gaseous GaF3(thf), name: trifluoro(tetrahydrofuran)gallium by binary-encounter-Bethe (BEB) theory on G0W0 levels//ωB97X-D3(BJ) (remark: not checked against measurements) → total EI cross section (200 eV) 15.2 Å², total EI cross section (500 eV) 9.80 Å², total EI cross section (1000 eV) 6.20 Å²
gaseous HCN, name: hydrogen cyanide by binary-encounter-Bethe (BEB) theory on G0W0 levels//ωB97X-D3(BJ) (remark: not checked against measurements) → total EI cross section (200 eV) 2.96 Å², total EI cross section (500 eV) 1.79 Å², total EI cross section (1000 eV) 1.10 Å²
gaseous c-C3F6O, name: hexafluoropropylene oxide by binary-encounter-Bethe (BEB) theory on G0W0 levels//ωB97X-D3(BJ) (remark: not checked against measurements) → total EI cross section (200 eV) 11.4 Å², total EI cross section (500 eV) 7.64 Å², total EI cross section (1000 eV) 4.89 Å²
gaseous TaHF4, name: tetrafluorohydridotantalum by binary-encounter-Bethe (BEB) theory on G0W0 levels//ωB97X-D3(BJ) (remark: not checked against measurements) → total EI cross section (200 eV) 8.04 Å², total EI cross section (500 eV) 5.30 Å², total EI cross section (1000 eV) 3.37 Å²
gaseous SF4, name: sulfur tetrafluoride by binary-encounter-Bethe (BEB) theory on G0W0 levels//ωB97X-D3(BJ) (remark: not checked against measurements) → total EI cross section (200 eV) 6.80 Å², total EI cross section (500 eV) 4.52 Å², total EI cross section (1000 eV) 2.88 Å²